First-principles data

V_O near the Al2SiO5/GaN(0001) interface, 0.8 Å into the amorphous Al2SiO5 from interface 1, the Ga face, (0001), of GaN against Al2SiO5, total charge 0, reaction: the O vacancy + H2 → 2 H on its cations; HISS (remark: one path at one site in one model; the reactants have a lower arrangement; not checked against measurements); initial-state energy relative to the isolated neutral site and gas-phase H2 1.04 eV
O vacancy near the amorphous La2O3/amorphous SiO2 interface, 0.3 Å into the amorphous SiO2 from interface 1, total charge 0, reaction: the O vacancy + H2 → 2 H on its cations; RPBE (remark: one path at one site in one model; the H2 is bound to the site; the start is hardly a minimum; not checked against measurements); initial-state energy relative to the isolated neutral site and gas-phase H2 0.75 eV
an O vacancy near the interface of HfO2/SiO2 on Si0.75Ge0.25(001) strained to Si, 0.3 Å into the Si0.75Ge0.25 from interface 1, the upper (001) face of Si0.75Ge0.25 against SiO2, total charge 0, reaction: Si-Si + H2 → Si-H + H-Si; r²SCAN (remark: one path at one site in one model; not checked against measurements); initial-state energy relative to the isolated neutral site and gas-phase H2 -0.26 eV; transition-state energy relative to the isolated neutral site and gas-phase H2 2.11 eV; final-state energy relative to the isolated neutral site and gas-phase H2 0.55 eV